Task: estimate the r2SCAN+rVV10//rev-vdW-DF2 result for Ta(CH3O)5(NH3) adsorbed on N-terminated ε-TaN(10-11) (remark: the same calculation in rev-vdW-DF2 missed its lab check).
Answer: formation energy E_f with respect to solid tantalum and gaseous CH4, H2O, NH3 and H2 -3.26 eV